Q: What does EV93 give for the (110) surface of Ga2AsBi (I-42d) (10.6 Å film)?
A: The ionization potential is 4.09 eV.

Q: What does AM05 give for the (100) face of Te3Y2 (Fddd) (8.6 Å thick film)?
A: The ionization potential is 4.75 eV.

Q: What does PBEsol give for a 2D sheet of MoSe3TaTe?
A: The ionization potential is 5.23 eV.

Task: estimate the r2SCAN result for the (10-10) surface of ScGaN2 (R-3m) (4.5 Å film).
Answer: ionization potential 3.04 eV

Q: What does PBEsol give for the (010) surface of BaCF (C2/m) (6.5 Å film)?
A: The ionization potential is 3.90 eV.

Task: estimate the SG4 result for the (010) face of CuLaSe3Sr (P21/m) (8.2 Å thick film).
Answer: ionization potential 4.43 eV

Q: What does PBEsol+D3 give for the (11-20) face of wurtzite CdO (P63mc) (3.6 Å thick film)?
A: The ionization potential is 6.12 eV.

Q: What does HISS give for the (010) surface of In2Ga3N3As2 (Cm) (3.6 Å film)?
A: The ionization potential is 6.07 eV.

Task: estimate the r²SCAN+D3(BJ) result for a sheet of Sb2AsSe2 (C2/m) (2 layers).
Answer: ionization potential 4.48 eV

Task: estimate the vdW-DF-cx result for the (010) face of In2Te3Zr (C2/m) (12.8 Å thick film).
Answer: ionization potential 4.63 eV

Q: What does HLE16 give for the (001) face of Ag2Ba2S2Se (C2/m) (11.9 Å thick film)?
A: The ionization potential is 5.49 eV.

Task: estimate the r2SCAN result for a film with its surfaces parallel to the (010) planes of BeTe2Zn (approximately 8 Å in thickness, {11-20}-oriented with respect to the parent hexagonal axes).
Answer: ionization potential 5.66 eV

Task: estimate the LDA result for a 2D sheet of InSbTe3 (Pnma) (3-layer).
Answer: ionization potential 5.13 eV

Q: What does HSE06 give for the (11-20) face of ordered In0.5Ga1.5NAs (R3m) (3.6 Å thick film)?
A: The ionization potential is 5.89 eV.

Task: estimate the LDA result for the (010) face of Cl3Li2Tl (Immm) (5.1 Å thick film).
Answer: ionization potential 7.11 eV

Q: What does PBEsol give for a Te dopant on a Br site in a sheet of Br2FY (on 1 of 18 sublattice sites)?
A: The ionization potential is 6.42 eV.

Q: What does HSE06+D3 give for a 2D sheet of C3NH5Br (P-1) (2-layer)?
A: The ionization potential is 7.54 eV.

Q: What does vdW-DF3-opt1 give for the (010) face of ordered CsCuS0.5Se0.5 (Amm2) (10.7 Å thick film)?
A: The ionization potential is 2.54 eV.

Q: What does r²SCAN+D4 give for the (110) face of CdO4Rb2Zn2 (C2/m) (13.1 Å thick film)?
A: The ionization potential is 4.15 eV.

Task: estimate the vdW-DF-C09 result for the (010) surface of LiCdInSe3 (Cm) (8.4 Å film).
Answer: ionization potential 5.99 eV

Q: What does r2SCAN give for the (100) surface of BiMnO3 (Pnma) (8.4 Å film)?
A: The ionization potential is 5.16 eV.

Task: estimate the WC result for the (11-20) face of RbSbTe2 (R3m) (8.9 Å thick film).
Answer: ionization potential 4.01 eV

Q: What does HSE06 give for the (10-11) surface of Li2ZrF6 (P-31m) (12.6 Å film)?
A: The ionization potential is 11.40 eV.

Q: What does HISS give for the (110) face of BaS3V (Cmc21) (5.7 Å thick film) (remark: doubtful)?
A: The ionization potential is 4.70 eV.

Q: What does TASK give for a sheet of MnSnSe4 (P2/m) (2 layers)?
A: The ionization potential is 5.87 eV.

Task: estimate the r²SCAN+D3(BJ) result for the (10-11) face of ilmenite-type GeO3Zn (12.4 Å thick film).
Answer: ionization potential 7.34 eV

Q: What does mTASK give for a 2D sheet of PSi (R-3m) (1-layer-thick film)?
A: The ionization potential is 6.17 eV.

Task: estimate the LDA result for a 2D sheet of ordered MoS1.5Te0.5 (Pmc21) (2-layer) (remark: doubtful).
Answer: ionization potential 5.94 eV

Q: What does HSE06 give for the (100) face of Ag2CdSiTe4 (I-42m) (6.3 Å thick film)?
A: The ionization potential is 5.62 eV.

Task: estimate the PBEsol result for the (10-10) face of F6HfMn (R-3) (6.7 Å thick film).
Answer: ionization potential 6.61 eV

Q: What does LAK give for the (010) surface of CoPTe (Pca21) (11.6 Å film)?
A: The ionization potential is 5.07 eV.

Q: What does PBEsol+D3(BJ) give for the (0001) face of AsLi3 (P63/mmc) (11.7 Å thick film)?
A: The ionization potential is 2.61 eV.